| compound | space group | case | theory | result |
|---|---|---|---|---|
| Sn₃S₄Se₂ | P3m1 | - | HSE06+D3(BJ) | calculated maximum gap around the Fermi energy 1.683 eV; calculated HOMO-LUMO gap 1.683 eV |
| Hf₄GeC₂Bi | P6̄m2 | (112̄0) slab, slab thickness = 8.3 Å | PBEsol | density of states within about 0.2 eV of the Fermi energy 0.484 states/eV per atom |